Computed values

Crystal & Space group & Theory & Unit-cell parameter a [Å] & Unit cell dimension c [Å] \\
\hline
NiPt2Co3Fe6 & P4mm & GGA-PBEsol & 2.687 & 19.59 \\